Simulation summary

crystal & space group & method & formation energy [eV per atom] \\
\hline
cubic Cu₄Br₃Cl & Pm3̄m & GGA-PBEsol & -0.20 \\